Calculated properties

[PBEsol+DMFT] Ti2Si (#140): largest lasting moment of a d shell in the paramagnet = 0.115 μB, largest instantaneous moment of a d shell = 1.645 μB, mass enhancement of the quasiparticles = 1.170
[PET-OMat-S (machine-learned potential)] Mg2Cd2ZnTe5 (#160): lowest optical phonon at the zone centre (negative if imaginary) = 20.05 cm⁻¹
[r2SCAN] BaSrZn4In2Ga2 (#38), on the lattice of BaSrMg4In2Ga2: calculated band gap = 0.0 eV
[MACE-MPA-0 (machine-learned potential)] GeP2 (#205), at 4 GPa (remark: without LO-TO splitting): top optical phonon = 480 cm-1
[HISS] CsSrBiBr6 (#149), -1.6% biaxial strain in the (11-20) plane: calculated smallest direct gap = 4.793 eV
[PBEsol] Hf2TaCN (#160): calculated band gap = 0.0 eV
[LDA] O (#67): lowest optical phonon at the zone centre (negative if imaginary) = 120.2 cm⁻¹
[RPA@r2SCAN] GaAlNP (#156): energy of formation = -0.6 eV/atom
[r2SCAN] PbSn (#166), -3% uniaxial strain along [1-100]: density of states within about 0.2 eV of the Fermi level = 0.163 states/eV per atom, energy relative to the unstrained cell = 4.428 meV/atom, uniaxial stress, positive in tension = -1.234 GPa
[HSE12s] Y2TeSe (#160): volume = 26 Å³/atom
[PET-OMat-S (machine-learned potential)] Nb3Mo3RuRh (#25) (remark: without LO-TO splitting): top optical phonon = 320 cm-1
[HSE06] BeHg3Te4 (#121): calculated smallest direct gap = 0.814 eV